{"formula": "Si(100)-(2×1) fully terminated by H–Si–Si–NH2 dimers, all oriented the same way along the row", "case": "reaction N-H* + SiH(NMe2)3 → N-SiH(NMe2)2* + HNMe2 (first ligand exchange), lateral cell size 1.18 nm²", "xc": "r2SCAN+rVV10", "transition-state shift in the cell's outward dipole with respect to the surface before the reaction step [e Å]": 0.51, "Hirshfeld charge Q_Hirsh (reacting H, TS) [e]": 0.07, "Hirshfeld charge Q_Hirsh (reacting Si, TS) [e]": 0.42, "change in outward dipole moment per cell from the pre-reaction to the post-reaction surface (any gaseous product removed) [e Å]": 0.13}
{"formula": "SiO2(101) surface in the α-cristobalite phase with a silanol number of 4.9 OH/nm² (single silanols)", "case": "etch step (*O)2Si(OH)2 + H2O(g) → (*O)Si(OH)3 + *OH (H2O breaking the Si-O back bond, with a neighbouring group of the surface as the proton's relay; once the site has reacted with 1 H2O), 1.63 nm² slab model", "xc": "r2SCAN+rVV10", "remark": "the product has a lower form", "μ⊥(products adsorbed) − μ⊥(initial surface) per cell, positive toward the vacuum [e Å]": 0.26}